Task: estimate the PBEsol on HSE06 geometries result for Be on B's site next to a vacancy of N in h-BN [P63/mmc] (at the measured lattice, charge +1, spin 1/2, about Cs symmetry, nucleus: B with 3 N at 1.43 to 1.48 Å, 2.38 Å from the atom with the most spin, mean of 2 alike) (remark: this charge is never the stable one).
Answer: ¹¹B Fermi contact term A_iso 9.88 MHz, ¹¹B anisotropic hyperfine constant b (A∥ = a + 2b) 1.50 MHz, CQ(¹¹B) 3.29 MHz and Voronoi spin population of the atom 0.011 electrons